First-principles data

With HSE06, we obtain for an O vacancy with 2 N in place of 2 O beside it near the interface of monoclinic HfO2(001) on amorphous SiO2 (within monoclinic HfO$_{2}$, 0.2 Å away from interface no. 1) (remark: one site in one model; a metastable level; involves a charge at which two N have bonded as N2 or its anion; the defect moves or rebonds away from this site; a nearby site is lower; a lower state of another sort isn't counted; includes a wider rearrangement of the stack; this method missed its lab check) an ε(+5/+4) − E$_{VBM}$ (monoclinic HfO$_{2}$) of 2.49 eV.